Calculated properties

compound & case & theory & remark & mean ICOHP of the intact back bonds to Ni after the modification (lifted surface Al bonded to 3 N of the added atoms) [eV] \\
\hline
initially bare NiAl(110), after adsorbing 13.0 N per nm² & 0.92 nm² cell & r2SCAN+rVV10 & a rebuilt layer, which a real surface needn't reach; from a provisional projection; its electronic state is in doubt; r2SCAN+rVV10's magnetism here may be an artefact & -0.86 \\